Computed values

| compound | symmetry | case | method | remark | result |
|---|---|---|---|---|---|
| Sc$_2$CN | R$\bar{3}$m, #166 | - | DFT (LDA) | - | volume 12 Å³ per atom |
| BiSbTe$_3$ | - | 2D sheet | DFT-HSE06 | doubtful | ionization potential 5.6 eV |